Computed values

1. layered hexagonal (held flat) Al0.83Sc0.17N with compensating vacancies on 4.17% of the cation sites and compensating vacancies on 4.17% of the N sites, stress-free, one quasi-random Al38Sc8N46 cell: HSE06 on r²SCAN+rVV10 geometries (remark: this method missed its lab check) calculated electronic band gap (counting any defect levels) 2.16 eV
2. held-flat layered hexagonal Al0.83Sc0.17N with 12.5% O substituting on the anion sublattice and 4.17% charge-compensating vacancies on the cation sublattice, stress-free, one quasi-random Al38Sc8N42O6 cell: HSE06 on r²SCAN+rVV10 geometries (remark: this method missed its lab check) calculated electronic band gap (counting any defect levels) 3.87 eV
3. polar orthorhombic (Pca21) HfO2 with Sc on 6.25% of the cation sites and compensating vacancies on 1.56% of the O sites, (001) film at +2% biaxial strain, one quasi-random Hf30Sc2O63 cell: HSE06 on r²SCAN+rVV10 geometries (remark: not checked against measurements) calculated electronic band gap (counting any defect levels) 5.07 eV
4. B1-phase Al0.75Sc0.25N with Lu occupying 12.5% of cation sites, stress-free, one quasi-random Al30Sc12Lu6N48 cell: HSE06 on r²SCAN+rVV10 geometries (remark: this method missed its lab check) calculated electronic band gap (counting any defect levels) 2.08 eV
5. polar orthorhombic (Pca21) ZrO2 with Si on 6.25% of the cation sites, (001) film at -3% biaxial strain, one quasi-random Zr30Si2O64 cell: r2SCAN (remark: not checked against measurements) calculated electronic band gap (counting any defect levels) 4.20 eV
6. wurtzite Al0.83Sc0.17N with Lu on 4.17% of the cation sites, stress-free, one quasi-random Al38Sc8Lu2N48 cell: PBEsol (remark: the same calculation in HSE06 missed its lab check) calculated electronic band gap (counting any defect levels) 3.68 eV
7. wurtzite Al0.75Sc0.25N co-doped with Mg on 4.17% of cation sites and O on 4.17% of anion sites, stress-free, one quasi-random Al34Sc12Mg2N46O2 cell, lowest unconstrained path found for polarization reversal in 48 formula units: HSE06 on r²SCAN+rVV10 geometries calculated electronic band gap (at the transition state) 3.89 eV
8. a (110) superlattice of perovskite SrTiO3 and BaZrO3, 3 and 1 cation planes in turn, stress-free, space group Pmc21: LDA (remark: not checked against measurements; its symmetry isn't settled) calculated electronic band gap 2.21 eV
9. polar orthorhombic (Pca21) HfO2 with Y on 12.5% of the cation sites and Nb on 12.5% of the cation sites, stress-free, one quasi-random Hf24Y4Nb4O64 cell: HSE06 (remark: not checked against measurements) calculated electronic band gap (counting any defect levels) 4.69 eV
10. wurtzite GaN with 8.33% Ca and 8.33% Zr on the cation sublattice, (0001) film at 0% biaxial strain, one quasi-random Ga40Ca4Zr4N48 cell: HSE06 on r²SCAN+rVV10 geometries (remark: this method missed its lab check) calculated electronic band gap (counting any defect levels) 2.95 eV
11. wurtzite AlN with Fe on 4.17% of the cation sites, stress-free, one quasi-random Al46Fe2N48 cell: HSE06 (remark: this method missed its lab check) calculated electronic band gap (counting any defect levels) 3.80 eV
12. tetragonal (P42/nmc) ZrO2 with Sc on 6.25% of the cation sites and Nb on 6.25% of the cation sites, stress-free, one quasi-random Zr28Sc2Nb2O64 cell: PBEsol (remark: not checked against measurements) calculated electronic band gap (counting any defect levels) 3.35 eV